vitreous Zn2SiO4, reaction Si-O + CH3OH → Si-OCH3 + H-O of one molecule with one Si-O bond, one representative site: d(Si–O) = 1.62 Å, attacked Si neighbors 4 O, leaving O neighbors 1 Si + 2 Zn, ∠Si–O–X = 120°, 141° from this bond by transition-state theory on r2SCAN+rVV10 (remark: not checked against measurements; a learned potential made the glass; other bonds change too; may be several orders of magnitude too high; the search is unsure in glasses with a metal; rough, as the saddle's unstable mode wasn't resolved; leaves out any barrier to the bond's final parting; no tunnelling or back reaction) -> log₁₀ of the pseudo-first-order rate constant per bond in s⁻¹, in equilibrium with gas at 1 bar and 25 °C -42.9
amorphous InGaZnO4, reaction Zn-O + CH3OH → Zn-OCH3 + H-O of one molecule with one Zn-O bond, at one 1.97 Å bond picked for a low transition state, with the attacked Zn bonded to 4 O, and the leaving O to 2 Zn and 2 In at angles of 84°, 113° and 166° to the bond by transition-state theory on r2SCAN+rVV10 (remark: not checked against measurements; a learned potential made the glass; other bonds change too; may be several orders of magnitude too high; the search is unsure in glasses with a metal; the highest of 2 saddles; rough, as the saddle's unstable mode wasn't resolved; a higher saddle may lie on the way; no tunnelling or back reaction) -> log₁₀ of the pseudo-first-order rate constant per bond in s⁻¹, in equilibrium with gas at 1 bar and 25 °C -11.8
H12Si108 model of a-Si:H with 10% H, reaction Si-H + HBr → Si-Br + H2 of one molecule with one Si-H bond, attack on Si at one representative 1.5 Å bond, its nearest-neighbour distances being 1.50 Å to H and 2.38, 2.39 and 2.41 Å to Si, with the outgoing H attached to 1 Si by transition-state theory on r2SCAN+rVV10 (remark: not checked against measurements; a learned potential made the glass; some cells of the glass have a lower form; no tunnelling or back reaction) -> log₁₀ of the pseudo-first-order rate constant per bond in s⁻¹, in equilibrium with gas at 1 bar and 400 °C -4.8, log₁₀ of the pseudo-first-order rate constant per bond in s⁻¹, in equilibrium with gas at 1 bar and 900 °C -0.2
vitreous TiSi2O6, reaction Si-O + H2O → Si-OH + H-O of one molecule with one Si-O bond, for one 1.61 Å Si–O bond chosen for a low-energy transition state, attacked Si bonded to 4 O, leaving O bonded to 1 Si and 2 Ti at 111° and 138° to that bond by transition-state theory on r2SCAN+rVV10 (remark: not checked against measurements; a learned potential made the glass; other bonds change too; the search is unsure in glasses with a metal; the attacked bond doesn't fully break; counted from a lower form of the glass; no tunnelling or back reaction) -> log₁₀ of the pseudo-first-order rate constant per bond in s⁻¹, in equilibrium with gas at 1 bar and 400 °C 5.7, log₁₀ of the pseudo-first-order rate constant per bond in s⁻¹, in equilibrium with gas at 1 bar and 900 °C 5.7